[PBE+D3(BJ)] monoclinic NbWS4 [Cm], nanosheet, 2 ML: energy of cleavage = 0.65 J m-2
[DFT (LDA)] rhombohedral ScSbSeTe2 [R3m], nanosheet, 1 layer thick: energy of cleavage = 0.48 J m-2
[BLYP+D3] In2SeS [R3m], sheet, 4 layers: energy of cleavage = 0.46 J m-2
[PBE+D3(BJ)] trigonal zirconium(IV) telluride [P-3m1], nanosheet, 2 ML: energy of cleavage = 0.59 J m-2
[PBE+D3(BJ)] orthorhombic tungsten(IV) telluride, nanosheet, 2 ML: energy of cleavage = 0.59 J m-2
[PET-OMat-S+D3(BJ) (machine-learned potential)] W2MoS5Se [Cm], sheet, 2 layers: energy of cleavage = 0.53 J m-2
[PBE+D3(BJ)] rhombohedral BiSbSTe2 [R3m], nanosheet, 1 layer thick: energy of cleavage = 0.48 J m-2
[optB88-vdW] alpha-tin(II) oxide, nanosheet, 3 ML: energy of cleavage = 0.48 J m-2
[MACE-MPA-0+D3(BJ) (machine-learned potential)] monoclinic TiRhCl6 [C2], nanosheet, 2 ML: energy of cleavage = 0.31 J m-2
[CHGNet 0.3.0+D3(BJ) (machine-learned potential)] rhombohedral cadmium dichloride [R-3m], nanosheet, 2 ML: energy of cleavage = 0.16 J m-2
[optB86b-vdW] 4H-SnS2 [P63mc], sheet, 2 layers: energy of cleavage = 0.33 J m-2
[DFT (LDA)] hexagonal MoSeTe [P6_3mc], nanosheet, 2 ML: energy of cleavage = 0.28 J m-2
[PBE+D3(BJ)] rhombohedral tungsten(IV) sulfide, nanosheet, 2 ML: energy of cleavage = 0.58 J m-2
[DFT (LDA)] orthorhombic plumbous bromide [Cmce], nanosheet, 1 layer thick: energy of cleavage = 0.12 J m-2
[SevenNet-0+D3(BJ) (machine-learned potential)] alpha-platinic oxide [P-3m1], nanosheet, 1 layer thick: energy of cleavage = 0.41 J m-2
[SevenNet-l3i5+D3(BJ) (machine-learned potential)] rhombohedral SnZnSe2 [R3m], nanosheet, 3 ML: energy of cleavage = 0.38 J m-2
[PBE+D3(BJ)] rhombohedral magnesium indium selenide [R-3m], nanosheet, 2 ML: energy of cleavage = 0.30 J m-2
[PBE+D3(BJ)] 2H-TaS2 [P63/mmc], sheet, 1 layer: energy of cleavage = 0.56 J m-2
[PBE+D3(BJ)] HfVTe4 [P2/m], sheet, 1 layer: energy of cleavage = 0.59 J m-2
[PET-MAD-S 1.6+D3(BJ) (machine-learned potential)] orthorhombic WSSe [Imm2], nanosheet, 2 ML: energy of cleavage = 0.49 J m-2
[r2SCAN+D3(BJ)] monoclinic ordered SnS1.5Se0.5 [P2_1/m], nanosheet, 2 ML: energy of cleavage = 0.29 J m-2
[DFT (LDA)] alpha-germanium(II) sulfide, nanosheet, 1 layer thick: energy of cleavage = 0.60 J m-2
[PBE+D3(BJ)] monoclinic germanium monophosphide [C2/m], nanosheet, 3 ML: energy of cleavage = 0.56 J m-2
[DFT (LDA)] graphite (carbon) [P6_3/mmc], nanosheet, 4 ML: energy of cleavage = 0.15 J m-2
[DFT (LDA)] PbTl2GeTe2 [R3m], sheet, 2 layers: energy of cleavage = 0.24 J m-2
[PBE+D3(BJ)] GaSe [P-6m2], sheet, 3 layers: energy of cleavage = 0.30 J m-2
[r2SCAN+D3(BJ)] trigonal copper monoiodide [P3m1], nanosheet, 3 ML: energy of cleavage = 0.29 J m-2
[PBE+D3(BJ)] InTe [P63/mmc], sheet, 2 layers: energy of cleavage = 0.31 J m-2
[PBE+D3(BJ)] hexagonal niobium(IV) selenide [P6_3/mmc], nanosheet, 1 layer thick: energy of cleavage = 0.73 J m-2
[DFT (LDA)] orthorhombic ordered W0.5Mo0.5S2 [Pmmn], nanosheet, 1 layer thick: energy of cleavage = 0.29 J m-2
[PBE+D3(BJ)] monoclinic gallium monotelluride [C2/m], nanosheet, 1 layer thick: energy of cleavage = 0.34 J m-2
[PBE+D3(BJ)] tetragonal barium tin tetrafluoride [P4/nmm], nanosheet, 1 layer thick: energy of cleavage = 0.27 J m-2